rSCAN predicts that scandium tantalate (ScTaO₄) in No. 115 (remark: doubtful) has an effective mass of electrons of 0.72 mₑ.
PBE gives quartz-type gallium phosphate (remark: doubtful: the differences between the cells may be largely numerical noise or rounding) an effective mass of electrons of 0.52 mₑ.
LDA predicts that cubic perovskite lead metastannate has an effective mass of electrons of 0.26 mₑ.
WC gives the potassium bismuth sulfide K₂Bi₄S₇ in No. 15 an effective mass of electrons of 0.96 mₑ.
LDA gives WMoS₂Se₂ in No. 6 (+1.5% biaxial strain in the (001) plane) an effective mass of electrons of 0.56 mₑ.
PBEsol gives Si₂As₂O in No. 36 (-2.25% biaxial strain in the (100) plane) an effective mass of electrons of 0.36 mₑ.
PBEsol predicts that scheelite strontium tungstate in No. 88 has an effective mass of electrons of 2.81 mₑ.
PBE+D3 gives BiSb₃Se₄Te₂ in No. 6 (-3% biaxial strain in the (001) plane) (remark: doubtful) an effective mass of electrons of 0.13 mₑ.
PBE+D3(BJ) predicts that W₄S₇Te in No. 156 (-1.5% uniaxial strain along [11-20]) (remark: doubtful) has an effective mass of electrons of 0.67 mₑ.
LDA gives Al₄P₂AsSb in No. 8 (remark: doubtful) an effective mass of electrons of 0.32 mₑ.
PBE predicts that the barium beryllium sulfide BaBeS₄ in No. 14 (remark: doubtful) has an effective mass of electrons of 0.63 mₑ.
r2SCAN gives potassium tetrafluorogallate (KGaF₄) in No. 119 an effective mass of electrons of 0.66 mₑ.
PBE+D3(BJ) predicts that CuGaAsCl in No. 24 (at 4 GPa) has an effective mass of electrons of 0.10 mₑ.
TPSS predicts that Bi₂Sb₂SeTe₅ in No. 6 has an effective mass of electrons of 0.12 mₑ.
r2SCAN gives MnPb₃Se₂Te₂ in No. 6 (remark: not the ground state) an effective mass of electrons of 0.21 mₑ.
WC predicts that tetragonal perovskite barium titanate (remark: doubtful) has an effective mass of electrons of 0.64 mₑ. In experiments on it, the electron mass is 6.5 m_e (n-type).
PBE gives the lanthanum yttrium lutetium oxide La₂Y₃LuO₉ in No. 8 (-3% biaxial strain in the (100) plane) an effective mass of electrons of 1.14 mₑ.
PBEsol+D3(BJ) predicts that Cd2I3Cl in R-3m has an effective mass of electrons of 0.44 mₑ.
AM05 predicts that anhydrite (calcium sulfate) in No. 63 has an effective mass of electrons of 0.53 mₑ.
PBE gives a two-dimensional crystal of thallium iodide (TlI) an effective mass of electrons of 0.29 mₑ.
LDA predicts that a two-dimensional crystal of lead mercury selenide PbHgSe₂ has an effective mass of electrons of 0.06 mₑ.
LDA predicts that cubic silver tantalate has an effective mass of electrons of 0.32 mₑ.
revPBE predicts that the hafnium zirconium sulfide HfZr₃S₈ in No. 121 (at 0.5 GPa) has an effective mass of electrons of 0.27 mₑ.
PBE predicts that the hafnium zirconium oxide Hf₂Zr₃O₁₀ in No. 12 has an effective mass of electrons of 0.87 mₑ.